Calculated properties

SevenNet-0 (machine-learned potential) run on Au2In6Sn (P-3m1) finished: formation energy from the elements = -0.17 eV atom⁻¹
PET-OMat-S (machine-learned potential) run on Al3PSb2 (P3m1) finished: formation energy from the elements = -0.23 eV atom⁻¹
GGA-PBEsol run on AuYTe2 (P3m1) finished: formation energy from the elements = -0.74 eV atom⁻¹
SCAN run on ordered Ba0.5Ca0.5HfO3 (Amm2) (remark: doubtful: it includes the strain energy of another functional's geometry) finished: formation energy from the elements = -3.68 eV atom⁻¹
r²SCAN run on Fe3Co10Pt (P3m1) (remark: doubtful: it includes the strain energy of another functional's geometry) finished: formation energy from the elements = 0.07 eV atom⁻¹
PBE+D3 run on NaBiSe2 (Imma) finished: formation energy from the elements = -0.71 eV atom⁻¹
PBE+D3(BJ) run on ordered W0.5Mo0.5SSe (Pm) finished: formation energy from the elements = -0.79 eV atom⁻¹
r²SCAN+D3(BJ) run on LiAgIn2Te4 (I-4) finished: formation energy from the elements = -0.55 eV atom⁻¹
GGA-PBEsol run on Mn2FeCo (P4/mmm) finished: formation energy from the elements = 0.07 eV atom⁻¹
SCAN run on Ca4GeBr4 (P-43m) finished: formation energy from the elements = -1.58 eV atom⁻¹
rSCAN run on ordered GaTe0.375Se0.375S0.25 (Pm) (remark: doubtful: it includes the strain energy of another functional's geometry) finished: formation energy from the elements = -0.59 eV atom⁻¹
r²SCAN run on Hf2ZrNbN4 (Cmmm) finished: formation energy from the elements = -1.71 eV atom⁻¹